We ran HSE06 on Cs3InSb2 in P-1, no. 2 and found that its calculated bandgap is 1.35 eV. When Li5US5 in C2/m, no. 12 is calculated with HSE06, the calculated bandgap is 2.60 eV. When MgTaVCoIr2Sb3 in Cm is calculated with r2SCAN, the rigidity modulus is 74 GPa and the Young's modulus is 192 GPa. When NaCdSb in Pnma, no. 62 is calculated with r2SCAN, the calculated bandgap is 0.43 eV. When Ag2CdGeTe4 in I-4 is calculated with r2SCAN+rVV10, the total magnetic moment per atom is 0.00 μ_B/atom. When InGaSe3 in P3m1, no. 156 (bands: hse06, direction: fastest, kelvin: 300, field: 100, length: 50) is calculated with ensemble Monte Carlo (on r2SCAN's valleys corrected by HSE06), the electron ⟨v⟩ over the first 50 nm travelled at F = 100 kV/cm is 3.32 10⁷ cm/s and the Monte Carlo electron mobility along the field is 950 cm²/Vs. When Zn2SiF6 in Pa-3 is calculated with HSE06, the total magnetic moment per atom is 0.00 μ_B/atom. When MoO3 in R-3c, no. 167 is calculated with r2SCAN, the total magnetic moment per atom is 0.00 μ_B/atom.